palladium monocarbide (PdC) in Cmcm, no. 63 was studied in r²SCAN+rVV10, where its ΔHf equals 0.61 eV atom⁻¹.
Sr2Y2O5 in P2_1/m, no. 11 was studied in r2SCAN, where its ΔHf equals -3.44 eV atom⁻¹.
CuSiF6·4H2O in P2_1/c, no. 14 was studied in r²SCAN+U+rVV10, where its ΔHf equals -1.85 eV atom⁻¹.
YHfGe2N5 in Pnma, no. 62 was studied in r2SCAN, where its ΔHf equals -0.97 eV atom⁻¹.